SnPbSeTe (space group R3m) | rVV10 | formation energy -0.43 eV/atom
2H-SiGe, -2.25% [1$\bar{1}$00] uniaxial strain | HSE06 (remark: doubtful: the step to a band edge, which was taken from another method's bands, may not hold here) | calculated band gap 0.63 eV [measured: Si0.5Ge0.5 (alloy, amorphous): optical gap 1.43 eV (film, hydrogenated a-Si,Ge:H, about 50 at.% Ge, magnetron sputtered, Tauc plot)]